Simulation summary

bcc In
functional: PBE
lattice constant a: 3.815 angstrom
volumetric mass density: 6.866 g cm⁻³
mean NN distance: 3.304 angstrom
experiment: In (distorted fcc, I4/mmm): density 7.3 g/cm³

N2 Nb1 Ti1 (space group #174)
functional: SevenNet-l3i5 (machine-learned potential)
wavenumber of the lowest-lying optical phonon at the Brillouin zone centre (negative if imaginary): 171.2 cm^-1